First-principles data

Task: estimate the r²SCAN+rVV10 result for a (100)-oriented CuIn2AsTe2 surface (#119) (top layer CuIn2AsTe2, then CuIn2AsTe2).
Answer: filled surface states above valence top 0.34 eV and tensile surface stress averaged over directions 0.4 N/m

Q: What does r²SCAN give for a defect pair of substitutional Ga on the Hf site and substitutional Sr on the Hf site in ordered Hf0.5Zr0.5O2 (#7) (ordered alloy) (remark: the host may rearrange around Ga_Hf–Sr_Hf(-1))?
A: The transition level above valence band (-1/-3) is 0.98 eV.